Computed values

According to r2SCAN, an O atom (bonded to 1 In, 1 Ga and 1 Zn at 1.85 to 2.09 Å) in a-InGaZnO$_{4}$ cooled at a rate of 3 × 10¹² K/s (melt-quench model no. 1, without defects) (remark: such values missed their lab check; a learned potential made the glass) has a ¹⁷O C_Q of 5.32 MHz and an EFG tensor asymmetry of 0.64.